Calculated properties

| Crystal | Symmetry | Case | Functional | Remark | Result |
|---|---|---|---|---|---|
| monoclinic InGaZnO4 (indium gallium zinc oxide) | P2/m, no. 10 | vacancy-tungsten pair (Va_Ga–W_In), cation-ordered structure, lowest-energy configuration for each charge state | HSEsol | not checked against measurements | relaxation volume in charge state +1 with the Fermi level at the valence band maximum 1.9 Å³; relaxation volume for q = +1, E_F at the CBM 5.5 Å³ |
| α-quartz SiO2(0001) surface with 9.7 geminal OH groups per nm² | - | etch step (*O)SiF3 + PF5(g) → *OPF4 + SiF4(g) (PF5 breaking the last Si-O back bond; once the site has reacted with 1 HF), 1.44 nm² supercell | HSE06-D3(BJ)//r2SCAN+rVV10 | r2SCAN+rVV10 missed its lab check on barriers; other bonds change too; the saddle covers only part of the step | energy barrier for the back reaction from the adsorbed product complex 1.14 eV |